Computed values

compound; case; functional; remark; result
perovskite-type BaTiO3 with 2 Al on the Ti sublattice and 1 vacancy on the O sublattice per 8 formula units; most stable of the configurations tested, unstressed P4mm structure; DFT-PBEsol; not checked against measurements; "lowest zone-center optical phonon (39-atom cell, no LO-TO splitting) 88 cm-1; highest zone-center optical phonon (39-atom cell, no LO-TO splitting) 848 cm-1"
N on O's site in amorphous In-Ga-Zn oxide (In:Ga:Zn = 1:2:1); at an O site originally bonded to Ga at 1.95 Å, Ga at 1.98 Å, Zn at 2.03 Å, In at 2.16 Å; HISS; "a learned potential made the glass; not checked against measurements, and a related check on crystals missed; one site in one model"; "reaction energy of filling the O vacancy (negative if favourable) (from ½N2, charge 0 when empty and -1 when filled, Fermi level at the conduction band minimum) -0.92 eV; reaction energy of filling the O vacancy (negative if favourable) (from ½N2, charge +2 when empty and -1 when filled, Fermi level at the conduction band minimum) -1.96 eV"
O-site N in amorphous Ga-Zn mixed oxide ([Ga]:[Zn] = 5:1); at an O site with original Ga–O bond lengths of 1.82, 1.84 and 1.95 Å, E_F at the CBM, referenced to ½N2 and ½O2; HISS; "a learned potential made the glass; not checked against measurements, and a related check on crystals missed; a single hole may be bound too weakly; one site in one model; may include the glass's own relaxation"; formation energy (charge 0) 4.65 eV
splitting of a free IrF(NH2) molecule into neutral Ir(NH2) and F fragments; -; ωB97M-V//ωB97X-D3(BJ); "not checked against measurements; a ground state's spin is unsure"; bond dissociation energy at 0 K 4.68 eV
amorphous In-Ga-Zn-O (In:Ga:Zn = 2:1:2); "In atom (with a share of the trapped electrons; neighbours O at 2.18, 2.21, 2.21, 2.34 and 2.36 Å; nearest metal In at 2.90 Å; 2.64 Å from the defect) at interstitial H (charge -1; as a hydroxyl; nearest metals In at 2.6 Å, In at 2.6 Å, Zn at 2.7 Å, Zn at 2.8 Å and Zn at 3.0 Å)"; r²SCAN ΔSCF; "not checked against measurements; a learned potential made the glass; it may ionize in a larger cell; metals trap two of the electrons, and in HSE06 such forms are almost never as stable as charge +1; includes a lasting rearrangement of the glass; without the cell's charged background, about 0.2 eV higher per unit of positive charge"; core-level In 3d binding-energy shift (relative to its element's mean in the defect-free film) -0.47 eV
rearranged form of amorphous SiO2 with F; one impact of a neutral 15 eV Ar atom, incident along the normal, aimed at a point 0.1 Å from the highest Si atom, on a line that passes 0.89 Å from F 0.8 Å above the top and 0.10 Å from Si 0.4 Å below the top, slab at 0 K, at the moment of the greatest force on the projectile; r²SCAN molecular dynamics; "the total energy wasn't well conserved; one trajectory, not a mean; a learned potential made the glass"; kinetic energy of the projectile 7.71 eV
a-InGaZnO4 (cooling rate 270 K/ps); "O atom (bonded to 1 In and 2 Ga; 3.39 Å from the defect) at interstitial H (charge -1; as H on metal; nearest metals Ga at 1.6 Å, Zn at 2.5 Å, Zn at 2.8 Å, Ga at 3.1 Å and Ga at 3.2 Å)"; DFT-r2SCAN; "not checked against measurements; a learned potential made the glass; usually not the lowest form at this charge; without the cell's charged background, about 0.2 eV higher per unit of positive charge; with the core hole its sign may differ"; "initial-state O 1s binding-energy shift (relative to its element's mean in the defect-free film) 0.02 eV; initial-state O 1s binding-energy shift (relative to the same atom without the defect) -0.02 eV"
initially adsorbate-free monoclinic ZrO2(-111) after uptake of 0.8 HCl per nm²; periodic surface cell, 1.33 nm² in area; r²SCAN+rVV10; -; "mean Bader charge (added Cl bonded to 1 Zr) -0.73 e; mean Cl-Zr bond length (added Cl bonded to 1 Zr) 2.580 Å"